DFT results

SmO in F-43m, No. 216, under 12 GPa pressure; PET-OMat-S (machine-learned potential); enthalpy relative to the rocksalt structure 486.7 meV/atom